Q: What does DFT-PBE give for SrPbNb₂O₆ (strontium lead niobium oxide) (space group No. 123)?
A: The mean atomic volume is 13.5 Å³ per atom.

Q: What does DFT-PBEsol give for Sr₂PtTeO₆ (space group No. 12) (remark: without LO-TO splitting)?
A: The highest optical phonon frequency at Γ is 648 1/cm.